Computed values

Within r2SCAN meta-GGA, off-center substitutional N on the Ni site in nickel monoaluminide (NiAl) (space group Pm-3m) (CsCl prototype, 108 atoms in the defect-free supercell) is found to have a middle eigenvalue of the elastic dipole Pij of 0.7 eV and a largest eigenvalue of the elastic dipole tensor of 3.4 eV.